crystal, space group, theory, formation enthalpy [eV per atom]
Zr3C, "P-3m1, No. 164", r²SCAN, -0.44
Fe6IrO12, "R-3, No. 148", r²SCAN, -1.41
ordered Hf0.5Ti2.5N2, "C2/m, No. 12", r²SCAN, -1.60
Tb3FeCr2Te4, "P4mm, No. 99", r²SCAN, -0.74
GeW2O7, P-1, r²SCAN, -2.06
LaPa3O4, "Pm-3m, No. 221", r²SCAN, -2.68
CoInF7, "P4/nmm, No. 129", r2SCAN+U+rVV10, -2.07
BaNi2O2, "I41/amd, No. 141", r²SCAN, -1.39
Co2Sn2Ge, "P-3m1, No. 164", r²SCAN, 0.02
ordered InTe0.5Se2.5, "P1, No. 1", r2SCAN+rVV10, -0.40
GaSb3O6, "P63/mcm, No. 193", r2SCAN+rVV10, -1.40
NaAlHfSe4, "C2/m, No. 12", r²SCAN, -1.31